Calculated properties

| Crystal | Space group | Case | Functional | Result |
|---|---|---|---|---|
| SbVSe4 | P-6m2 | moments aligned ferromagnetically | PBE+D3(BJ) | energy of formation -0.26 eV/atom |
| SrGa2 | P6/mmm | - | r²SCAN | volume 25.8 Å³/atom |
| Mo4Te3 | R-3m | - | r2SCAN+rVV10 | theoretical band gap 0.00 eV |
| Ru2PtAg | P3m1 | at 8 GPa | r²SCAN | change in volume -3.139 % |